Q: What does r2SCAN shifted to the HSE06 gap give for Ca2US4 [Pbam]?
A: The refractive index n (λ → ∞) is 2.24, the ion-clamped dielectric constant is 5.03, the refractive index n (λ = 589 nm) is 2.35, the optical birefringence (λ → ∞) is 0.087, the optical anisotropy Δn (589 nm) is 0.147 and the photon energy hν at the 1 per micron onset of direct absorption is 2.70 eV.

Q: What does r2SCAN shifted to the HSE06 gap give for LaH(CN$_{2}$) [P2$_{1}$/m]?
A: The refractive index n (λ → ∞) is 2.15, the ion-clamped dielectric constant is 4.64, the refractive index n (λ = 589 nm) is 2.23, the optical birefringence (λ → ∞) is 0.612, the optical anisotropy Δn (589 nm) is 0.680 and the Abbe number is 22.